{"compound": "triclinic TiIn31Te16S32", "space_group": "P1", "method": "r2SCAN+rVV10", "largest atomic moment [μB]": 0.74, "magnetisation [T]": 0.00, "lead of parallel spins over the best other order [meV per magnetic atom]": -8}
{"compound": "Gd2WO6", "space_group": "C2/c", "method": "r2SCAN", "remark": "the magnetic order is undecided", "largest atomic moment [μB]": 6.85, "magnetisation [T]": 0.00, "lead of parallel spins over the best other order [meV per magnetic atom]": -2}